Calculated properties

Formula; System; Theory; Remark; per-cell infrared absorption intensity for light polarized normal to the surface [km/mol]
α-cristobalite SiO2(101) surface with 4.9 single silanol groups per nm²; band of the antisymmetric deformation of CH3 bonded to Al (8 modes per cell) at the reacting site after the step O-SiMe3* + Al2Me6 → O-Al2Me5* + SiMe4 (earlier: SiMe3(NMe2) binds at O-H and loses NMe2 as HNMe2), 1.6 nm² cell; rev-vdW-DF2; "not checked against measurements; the product may have lower forms"; 6.8
hydroxyl-terminated monoclinic HfO2(-111) with 2.3 terminal and 2.3 bridged OH per nm²; "band of the Hf-O stretch of O bonded to Hf and Mo (mixed with the antisymmetric Hf-O stretch of O bonded to three Hf and Mo; Mo-O stretch of O bonded to three Hf and Mo; one mode per cell) at the reacting site before the step O-H* + O-MoO2Cl* → (O)2MoO2* + HCl (earlier: MoO2Cl2 binds at O-H and loses Cl as HCl), 1.3 nm² cell"; rev-vdW-DF2; "not checked against measurements; other bonds also changed, which the equation doesn't show"; 7.0
otherwise hydrogen-covered silicon (110) face; "band of the rock of SiH2 bonded to Ge and Si (mixed with the rock of SiH3 bonded to Si; one mode per cell) at the reacting site after the step Si2H6(g) → Si2H5* + H* (at two bonded surface atoms (bare Si and bare Ge)), 1.3 nm² cell"; r2SCAN+rVV10; "not checked against measurements; the product may have lower forms; less sure, as it couples to atoms that were held"; 0.4
β-Si3N4(0001) with surface densities of 6.0 nm⁻² for NH2 and 6.0 nm⁻² for NH; "band of the symmetric C-H stretch of CH3 bonded to N (mixed with the C-H stretch of CH3 bonded to N; 2 modes per cell) at the reacting site after the step N-H* + Mo(NtBu)2(NMe2)2 → N-Mo(NtBu)2(NMe2)* + HNMe2, 1.5 nm² cell"; PBEsol; "not checked against measurements; the product may have lower forms"; 44
hydroxylated alpha-Al2O3 (0001) carrying 15.3 × 10¹⁴ bridging OH/cm²; "band of the rock of CH3 bonded to Si (mixed with the bend of OH bonded to two Al; 4 modes per cell) at the reacting site before the step O-H* + O-SiMe2(NMe2)* → (O)2SiMe2* + HNMe2 (earlier: SiMe2(NMe2)2 binds at O-H and loses NMe2 as HNMe2), 1.4 nm² cell"; r2SCAN+rVV10; not checked against measurements; 9.1
bare Mo(110); "band of the twist of CH2 bonded to C and three Mo (mixed with the rock of CH3 bonded to C; antisymmetric deformation of CH3 bonded to C; one mode per cell) at the reacting site before the step Et* + H* → C2H6 (earlier: C2H6 dissociates at a bond to H), 1.1 nm² cell"; r2SCAN+rVV10; not checked against measurements; 0.3
Ir(111) (clean); "band of the bend of IrH bonded to 9 Ir and Si (the higher in wavenumber of 2 such; one mode per cell) at the reacting site before the step SiH2Cl* → SiH2* + Cl* (earlier: SiH2Cl2 dissociates at its bond to Cl), 1.0 nm² cell"; rev-vdW-DF2; "not checked against measurements; one H had left the Si atom beforehand, which the equation doesn't show"; 1.8
Ru(0001) (clean); band of the twist of CH2 bonded to C and two Ru (one mode per cell) at the reacting site after the step Et* → CH2=CH2* + H* (earlier: Et is adsorbed alone), 1.0 nm² cell; rev-vdW-DF2; "not checked against measurements; the product may have lower forms"; 1.6
amorphous InGaZnO4 with 6.9 OH per nm²; "band of the bend of OH bonded to Ga and In (the lower in wavenumber of 2 such; one mode per cell) at the reacting site before the step O-ZrCl3* + H2O → O-ZrCl2(OH)* + HCl (earlier: ZrCl4 binds at O-H and loses Cl as HCl), 1.2 nm² cell"; r2SCAN+rVV10; "not checked against measurements; one small patch, and a learned potential made the glass; other bonds also changed, which the equation doesn't show; less sure, as it couples to atoms that were held"; 1.0
(0001)-oriented hexagonal La2O3 with a hydroxylated surface (OH coverage: 10.0 nm⁻²); "band of the O-H stretch of weakly hydrogen-bonded OH bonded to three La (the higher in wavenumber of 2 such; 2 modes per cell) at the reacting site before the step O-H* + HfCl4 → O-HfCl3* + HCl, 1.2 nm² cell"; rev-vdW-DF2; "not checked against measurements; one of several forms of this termination"; 10
(2×1) phase of H-covered Ge(001); "band of the bend of GeH bonded to two Ge (the higher in wavenumber of 2 such; one mode per cell) at the reacting site after the step H* + H* → H2(g) (with both atoms from the first of two neighbouring top atoms that aren't dimerised (GeH-H and GeH-H); each site atom also has an outer H), 2.6 nm² cell"; PBEsol; "not checked against measurements; the product may have lower forms"; 0.0
hydroxylated (001)-oriented monoclinic ZrO2 surface with 7.5 × 10¹⁴ bridging OH/cm²; band of the Mo-O stretch of O bonded to Mo (one mode per cell) at the reacting site after the step O-H* + MoO2Cl2 → O-MoO2Cl* + HCl, 1.1 nm² cell; r2SCAN+rVV10; "not checked against measurements; the product may have lower forms"; 80